ZrTi2Pt4Sb4 (space group I-42m); r²SCAN; EFG tensor eigenvalue Vzz for Zr -2.89 ×10²¹ V/m²; (Vxx − Vyy)/Vzz at the Zr site 0.00; unsigned quadrupole coupling constant (QCC) of Zr 12.3 MHz; highest-frequency Zr NQR line 3.69 MHz; EFG tensor eigenvalue Vzz for Ti 0.80 ×10²¹ V/m²; (Vxx − Vyy)/Vzz at the Ti site 0.00